DFT results

We ran r2SCAN ΔSCF on r2SCAN+rVV10 geometries on a surface Cu atom (bonded to 9 Cu, and to P of the adsorbate; 0.1 Å above the adsorbate-free surface's top heavy atom) beside intact adsorbed PCl3 on uncovered (111) face of copper (θ = 1.14 nm⁻²) (remark: its lab check passed, but had no case like this; at best metastable, as a reacted form is lower) and found that its Cu 2p3/2 binding energy (referenced to the Fermi level, calibrated to one measured line) is 933.31 eV, its copper 2p3/2 core-electron binding energy shift (ΔCEBE) from the same level in the substrate is 0.51 eV, its Cu 2p3/2 CLS in the initial-state approximation, relative to the substrate peak is 0.71 eV and its final-state contribution to the Cu 2p3/2 core-level shift relative to the substrate peak is -0.20 eV.